Q: What does HSE06 give for C on O's site with added H near the interface of amorphous SiO2 on amorphous InGaZnO4 (6.4 Å into the amorphous InGaZnO4 from interface 2) (remark: one site in one model; a metastable level; includes a wider rearrangement of the stack; an unsure charge correction; its depth differs with its charge; this method missed its lab check)?
A: The +4/+3 trap level above the valence band edge of amorphous InGaZnO4 is 1.33 eV.

Q: What does DD-PBE0 on HSE06 geometries give for the N–N complex (N_O–N_O) in bixbyite indium oxide (space group Ia-3) (charge +2, spin 1, about C2 symmetry, nucleus: N with 1 N at 1.29 Å and 3 In at 2.25 to 2.47 Å, part of the defect and with the most spin, mean of 2 alike)?
A: The ¹⁴N Fermi contact hyperfine constant is 11.2 MHz, the dipolar hyperfine coupling T of ¹⁴N (A∥ = A_iso + 2T) is -11.1 MHz, the e²Qq/h (¹⁴N) is 0.79 MHz and the spin density integrated over the atom's Voronoi cell is 0.833 electrons.

Task: estimate the PBEsol on HSE06 geometries result for the Mg–N complex (Mg_Hf–N_O) in ferroelectric orthorhombic hafnium oxide (charge +2, spin 1/2, on the O site with 3 Hf at a mean 2.10 Å, about C1 symmetry, nucleus: Hf with 6 O at 2.05 to 2.22 Å and 1 N at 2.31 Å, 2.31 Å from the atom with the most spin) (remark: the electron may be partly the host's own; the isotropic part lacks core polarization).
Answer: isotropic hyperfine coupling constant of ¹⁷⁷Hf -5.88 MHz and dipolar ¹⁷⁷Hf hyperfine coupling constant T (A∥ = a_iso + 2T) 1.23 MHz

Q: What does one-shot HSE06 on r²SCAN+rVV10 orbitals and geometries give for an isolated slab of 6 cation layers cleaved from bulk brookite TiO2 parallel to (111) (orientation given in the axes of a 9.2 × 5.4 × 5.1 Å cell, both faces clean) (remark: not checked against measurements; these methods wrongly put other TiO2 phases below rutile)?
A: The ΔE vs. bulk rutile (P42/mnm) is 123.9 meV per cation and the relative energy of the corresponding bulk phase (bulk rutile, P42/mnm, taken as zero) is -42.7 meV per cation.

Q: What does ωB97M-V//ωB97X-D3(BJ) give for the gas-phase ion-pair formation e⁻ + TeMe(NEt2) → Te(NEt2)⁺ + CH3⁻ + e⁻ (remark: not checked against measurements; a ground state's spin is unsure; spin-contaminated)?
A: The thermochemical threshold at 0 K is 9.34 eV.

Q: What does HSE06 on r²SCAN geometries give for an In atom (bonded to 6 O; to 5 O without the defect; 2.64 Å from the defect) at interstitial H (charge +1; as a hydroxyl; nearest metals Zn at 2.5 Å, Ga at 2.6 Å, In at 2.6 Å, In at 2.7 Å and In at 2.7 Å) in amorphous In-Ga-Zn oxide (In:Ga:Zn = 2:3:1) (remark: such values missed their lab check, which had only other elements; a learned potential made the glass; the sign means little, as η is near 1)?
A: The ¹¹⁵In quadrupolar coupling constant C_Q is -218 MHz.

Task: estimate the r2SCAN result for the N–Ti complex (N_O–Ti_Hf) in HZO (HfZrO4) (space group Pc) (ordered alloy, lowest-energy configuration for each charge state) (remark: not checked against measurements).
Answer: lowest principal elastic dipole moment at charge +1 and E_F = E_v (positive sign: defect expands the lattice) -5.4 eV, middle principal elastic dipole moment at charge +1, Fermi level at VBM (sign convention: positive expands the crystal) -0.4 eV and most positive principal value of the elastic dipole tensor for charge state +1, Fermi level pinned at the VBM (positive for an expansive defect) 2.9 eV

Task: estimate the HSE06 result for Mg on Hf's site near the interface of monoclinic HfO2(001) on amorphous SiO2 (1.2 Å into the monoclinic HfO2 from interface 2, at a site bonded to 7 O) (remark: one site in one model; a metastable level; involves a charge at which the stack's own anions bond to each other; this method missed its lab check).
Answer: +1/0 trap level above the valence band edge of amorphous SiO2 1.73 eV and thermodynamic transition level (+1/0), energy below the conduction band minimum of amorphous SiO2 5.74 eV

Q: What does r²SCAN-D4/SMD//B3LYP-D4 give for HF2⁻-induced Ge–Ge cleavage of Ge(GeH3)(OH)2-GeH3 in water (cluster model for Ge) (1 further explicit water, etchant at 1 mol/L, associative path) (remark: this method missed its lab check; the change with temperature is unreliable; with so few waters the barrier may be far off; ωB97M-V's barriers for Ge and SiGe are far above those from measured etch rates)?
A: The per-bond log10 TST rate (rate in s⁻¹) for 1 M etchant at T = 80 °C is -4.2.

Task: estimate the rev-vdW-DF2 on r²SCAN+rVV10 geometries result for Sc adatom on a free-standing 1T-PtS2 monolayer with a nearest-neighbour S divacancy across the layer, one vacancy in the top and one in the bottom face (remark: not checked against measurements; the empty opening is metastable; leaving the opening costs more; a lower state that displaces an atom of the sheet isn't counted).
Answer: energy barrier for passing through the monolayer from its lowest-energy site 0.69 eV

Task: estimate the RPBE//r²SCAN+rVV10 result for the etch step I(g) → I (on its neighbour Ge), with the surface's Ge-Ge parted (the first reaction of I• near the Ge-Ge back bond of (*Ge)GeI3; once the site has reacted with 2 HI) on Ge(111):H with one H per top Ge (1.25 nm² supercell) (remark: not checked against measurements; its electronic state is in doubt; without the halogen atom's spin-orbit coupling).
Answer: reaction energy referenced to the separated reactants -1.37 eV

Q: What does r2SCAN give for W on Ga's site in wurtzite GaN (space group P63mc) (charge +1, 2 unpaired electrons)?
A: The W–N interatomic distance (3 closest N neighbours) is 1.99 Å, the W–N bond-stretching force constant (3 nearest N neighbours) is 13.7 eV/Å², the distance between W and its 4th closest N neighbour is 2.03 Å and the W–N stretching force constant for the 4th nearest N atom is 11.8 eV/Å².

Q: What does r²SCAN + one-dimensional multiphonon theory with HSE06 coupling give for Re on Sn's site in rutile SnO2 (space group P42/mnm) (net spin 1 μB at charge +2 and 2 μB at charge +1) (remark: other routes probably dominate; such values missed their lab check badly, and real capture can be far faster)?
A: The electron capture cross-section σ_n at 300 K via direct multiphonon emission, defect charge q = +2 before capture is 2e-19 cm².

Task: estimate the LAK on r²SCAN geometries result for an O vacancy holding one H (charge 0; as H on metal; the missing O was bonded to 3 In and 1 Zn; nearest metals In at 1.9 Å, In at 2.4 Å, Zn at 2.5 Å, In at 2.6 Å and Zn at 3.6 Å) in amorphous In-Ga-Zn-O (In:Ga:Zn = 4:2:3) (remark: not checked against measurements; a learned potential made the glass; it may ionize in a larger cell; this form is never the stable one in HSE06).
Answer: square root of the second central moment of the full EPR spectrum due to In, Ga and H hyperfine interactions 722.1 mT, standard deviation of the full EPR spectrum due to In, Ga and H hyperfine splittings excluding the largest-contributing nucleus 20.7 mT and fractional spin participation ratio in a supercell of approximately 170 atoms 0.026

Q: What does HSE06 on r²SCAN geometries give for an O atom (bonded to 1 Ga and 2 Zn; to 2 Ga and 2 Zn without the defect; 3.27 Å from the defect) at an O vacancy holding one H (charge +1; as H on metal; the missing O was bonded to 1 Ga and 2 Zn; nearest metals Ga at 1.7 Å, Zn at 2.0 Å, Zn at 2.2 Å, Zn at 2.9 Å and Zn at 3.8 Å) in gallium zinc oxide (amorphous, 1 Ga per 1 Zn) (remark: such values missed their lab check; a learned potential made the glass)?
A: The ¹⁷O quadrupole coupling constant (C_Q) is 3.10 MHz.

Task: estimate the harmonic transition-state theory on r²SCAN+rVV10//rev-vdW-DF2 result for the reaction Al(CH3CH(CH2)CH3)3I* + ZrI3* → Al(CH3CH(CH2)CH3)2I* + Zr(CH3CH(CH2)CH3)I3* on Al-terminated D023-ZrAl3(110) (remark: the same calculation in rev-vdW-DF2 missed its lab check on barriers; an adsorbate has partly split).
Answer: log10 of the forward reaction rate per site in s⁻¹ at unit coverages and 200 °C -1.3, log10 of the forward reaction rate per site in s⁻¹ at unit coverages and 300 °C 0.9 and log10 of the forward reaction rate per site in s⁻¹ at unit coverages and 400 °C 2.4

Q: What does ωB97M-V/SMD//B3LYP-D4 with no outer waters give for Ca(C2HO4)(H2O)6⁺ (aq) (dodecahedral, singlet, ligand bound by 2 carboxyl O, protonated at carboxyl O; ligand, in any protonation state: oxalate)?
A: The net atomic charge of calcium from intrinsic atomic orbitals is 1.75 e, the Knizia IAO charge on the oxalate ligand is -0.92 e, the mean IAO partial charge on the H₂O ligands is 0.03 e and the IAO partial charge of the most positively charged hydrogen atom is 0.435 e.

Q: What does a mean-field microkinetic model on r²SCAN+rVV10//rev-vdW-DF2 (worse than guessing on published processes) give for RuAl thermal ALD with alternating Ru(CO)5 and Al(C2H5)3 pulses, Ru(CO)5 first, on RuAl(110) with mixed Al–Ru termination (doses: 10 Pa for 2 s then 100 Pa for 10 s, with 5 s purges) (remark: this model missed its lab check; growth from the precursor alone may be false; the model has no sink for the precursor's carbon, so any that stays limits growth; the slab's lower magnetic state isn't used; no growth of RuAl, with solid C favoured; that may be false, as this functional puts deposition too far uphill)?
A: The net Al deposition per ALD cycle at 100 °C is 0.00 atoms/nm² and the net Ru deposition per ALD cycle at 100 °C is 0.00 atoms/nm².

Q: What does optB86b-vdW give for a bilayer of α-In2Se3-type Al2Te3 (fourfold side down) on α-In2Se3-type Al2Te3 (fourfold side up) in AcBbA AcCbA stacking (stacking listed bottom to top, anions in uppercase) (remark: not checked against measurements; sensitive to the choice of valence shells)?
A: The energy relative to AcBbA BaAcB stacking is 86.28 meV per unit cell and the interlayer distance between facing atomic planes is 4.225 Å.

Task: estimate the HISS result for an O vacancy near the interface of orthorhombic Hf0.5Zr0.5O2(100) on amorphous Al2O3 (0.0 Å into the amorphous Al2O3 from interface 1) (remark: one site in one model; the same calculation in HSE06 missed its lab check).
Answer: thermodynamic transition level (+1/0) with respect to the valence band maximum of orthorhombic Hf0.5Zr0.5O2 5.24 eV

Task: estimate the PBEsol ΔSCF on r²SCAN geometries result for a Hf atom (bonded to 4 O at 1.96 to 2.34 Å, 1 Al at 3.05 Å and 1 La at 3.33 Å; bonded to the added La; 2.8 Å into the monoclinic HfO2(001) from the electrode's outer plane) at La on Ti's site (0.5 Å outside the electrode's outer plane) in a stack of monoclinic HfO2(001) slab confined between the (001) faces of two Ti3AlC electrodes (remark: atoms' shifts narrowly missed their lab check; one small model of the interface; atoms move off their sites; the stack's own moments are left out; without the defect, a final state screened by an electron from the metal, up to 1 eV under the poorly screened one; a final state screened by an electron from the metal, up to 1 eV under the poorly screened one; the frozen core made Hf's shifts 21% too large in test molecules).
Answer: Hf 4f BE shift vs. the same atom without the defect -0.24 eV, initial-state contribution to the Hf 4f core-level shift relative to the same atom without the defect -0.06 eV and final-state (screening) contribution to the Hf 4f binding energy shift relative to the same atom in the defect-free structure -0.18 eV

Q: What does r2SCAN give for P in an interstitial position (P_i) in α-alumina (remark: the guest may have taken a host atom's site)?
A: The shortest P–Al bond length, q = -3 is 2.08 Å.

Q: What does harmonic transition-state theory on rev-vdW-DF2 give for CHCHCCH* + O* -> CHCCHC* + OH* on Rh (100) (remark: this method missed its lab check on barriers)?
A: The log10 of the forward reaction rate per site in s⁻¹ at unit coverages and 200 °C is 1.4, the log10 of the forward reaction rate per site in s⁻¹ at unit coverages and 300 °C is 3.4, the log10 of the forward reaction rate per site in s⁻¹ at unit coverages and 400 °C is 4.8 and the 300 °C reverse rate constant per site at unit coverages, log10(k/s⁻¹) is 3.9.

Task: estimate the r2SCAN result for a Ga atom (bonded to 4 O; 2.49 Å from the defect) at an O vacancy (charge +2; the missing O was bonded to 3 Ga; nearest metals Ga at 1.8 Å, Ga at 2.5 Å, Ga at 2.5 Å, Ga at 2.5 Å and Ga at 3.1 Å) in Ga2O3 (amorphous) (remark: such values missed their lab check; a learned potential made the glass; includes a lasting rearrangement of the glass).
Answer: NQCC C_Q for Ga-71 -13.7 MHz and EFG asymmetry parameter η 0.76

Q: What does r²SCAN-D4//ωB97X-D3(BJ) give for the gas-phase ion-pair formation e⁻ + Ti(OMe)4(OMe2) → Ti(OMe)3(OMe2)⁺ + OCH3⁻ + e⁻ (remark: not checked against measurements)?
A: The thermochemical threshold at 0 K is 7.32 eV.

Task: estimate the r²SCAN+rVV10//rev-vdW-DF2 result for the conversion of adsorbed N2O to adsorbed N2 plus adsorbed oxygen on Ru(0001) covered beforehand by 1.3 hfac per nm² (1.59 nm² cell, hfac: hexafluoroacetylacetonate) (remark: the same calculation in rev-vdW-DF2 missed its lab check on clean surfaces' barriers).
Answer: energy barrier for the surface reaction from the adsorbed initial state 0.13 eV, reverse barrier referenced to the products adsorbed separately 3.30 eV and transition-state level on the energy profile, with the gas-phase reactant as zero -1.29 eV

Task: estimate the ωB97X-D3(BJ) result for Ta(CH3)3Cl2 + NH2 → Ta(CH2)(CH3)2Cl2 + NH3 (abstraction, gas phase).
Answer: entropy of activation at 298 K and 1 bar (doublet pathway, from separated reactants) -158.0 J/(mol K) and vibrational zero-point component of Δ‡H on the doublet PES referenced to the separated reactants 6.1 kJ mol⁻¹

Task: estimate the r²SCAN+rVV10 result for the band of the Mo-Cl stretch of Cl bonded to Mo (one mode per cell) at the reacting site before the step O-H* + (O)2MoCl3* → (O)3MoCl2* + HCl (earlier: MoCl5 binds at O-H and loses Cl as HCl, then the grafted group loses Cl as HCl to another O-H) on amorphous SiO2 surface model (OH coverage = 4.1 nm⁻²) (1.5 nm² surface cell) (remark: not checked against measurements; one small patch, and a learned potential made the glass; noisy force constants; less sure, as it couples to atoms that were held).
Answer: infrared intensity per cell for polarization perpendicular to the surface 43 km/mol

Task: estimate the harmonic transition-state theory on rev-vdW-DF2 result for the elementary step MoBr4(ads) + SiH3(ads) → MoBr3(ads) + SiH3Br(ads) on Si-terminated hexagonal MoSi2(10-11) (remark: this method missed its lab check on barriers; the surface itself rearranges; the path's real top is probably higher; only an estimate, as no saddle converged; further bonds break past the saddle).
Answer: log10 of the forward reaction rate per site in s⁻¹ at unit coverages and 200 °C 4.5, log10 of the forward reaction rate per site in s⁻¹ at unit coverages and 300 °C 6.0, log10 of the forward reaction rate per site in s⁻¹ at unit coverages and 400 °C 7.0 and 300 °C reverse rate constant per site at unit coverages, log10(k/s⁻¹) 9.9

Task: estimate the transition-state theory on r²SCAN+rVV10 result for a single Cr adatom on Cu(110) (remark: this method missed its lab check on barriers; only a scale, as the barrier is under 3 kT).
Answer: hopping rate per path in the easiest direction at 400 °C 1.2e+11 s⁻¹

Q: What does one-shot HSE06 on r²SCAN+rVV10 orbitals and geometries give for a freestanding anatase (I41/amd) TiO2 (101) slab with 6 cation layers (2×1 supercell, non-passivated, 2 Y_Ti and 1 V_O in each 39 Å² cell, dopants placed in the interior (middle) layers) (remark: not checked against measurements)?
A: The solution energy (taking up bixbyite Y2O3 and giving off rutile TiO2) is 1.113 eV per Y.

Q: What does PBEsol give for diffusion of the interstitial B along the Σ5 (310)[001] symmetric tilt grain boundary in fluorite NiSi2 (remark: not checked against measurements; a path might leave an antisite behind)?
A: The E_m along [1-30] is 1.88 eV.